With PET-MAD-S 1.6 (machine-learned potential), we obtain for Fr2CaZnI6 (P-3m1) a frequency of the lowest Γ-point optical mode (negative values denote imaginary frequencies) of 22.02 cm-1.
With DFT (r2SCAN), we obtain for CaLa2Se4 (Fd-3m) a volume of 34.5 Å³ per atom.
Calculations on Ga₄NPAs₂ (P4̄2m, tetragonal) with DFT (r2SCAN) yield a crystallographic density Dx of 5.225 g/cm3, a mean NN distance of 2.190 angstrom, a lattice parameter a of 5.315 angstrom, a c of 5.330 angstrom and a mean first-shell distance ⟨R⟩ for the Ga site of 2.068 angstrom.
Calculations on Ag2RhO2F (P-3m1) with r²SCAN+D3(BJ) yield a volume of 12.4 Å³ per atom.